Simulation summary

formula; symmetry; method; volume [Å³/atom]
Sr2Pd4InSn; P-3m1, no. 164; DFT-r2SCAN; 23.9
Sn3W(PO4)6; R3, no. 146; DFT-r2SCAN; 13.8